First-principles data

We ran HSE on Sr 3d5/2 in Sr₃AlAs₃ (No. 64) and found that its binding energy relative to the valence band maximum is 131.81 eV.
When Ni₃B (trinickel boride) (No. 62) is calculated with r²SCAN, the max. phonon frequency is 654 cm-1, the ⟨ω_ph⟩ is 288 cm-1, the T_D derived from the average phonon frequency is 552 K, the largest phonon band gap is 128 cm-1, the vibrational zero-point energy is 53.5 meV/atom and the specific heat capacity at constant volume c_V (T = 298 K) is 0.446 kJ/(kg K).
When CoCrWO₆ (No. 102) is calculated with r2SCAN+U, the one-dimensional rms displacement of Co atoms at 0 K is 0.033 Å, the one-dimensional rms displacement of Cr atoms at 0 K is 0.035 Å, the one-dimensional rms displacement of W atoms at 0 K is 0.025 Å and the one-dimensional rms displacement of O atoms at 0 K is 0.051 Å.
When Co₂Ge (dicobalt germanide) (No. 62) is calculated with r²SCAN, the linear strain along a (%) per 1% increase in volume is 0.45, the per cent change in b-axis length for a unit-cell volume change of 1 per cent is 0.28 and the per cent change in c-axis length for a unit-cell volume change of 1 per cent is 0.26.